Rb2ReBr4F2 (C2/m) was studied in r2SCAN+rVV10, where its formation energy per atom equals -1.71 eV atom⁻¹.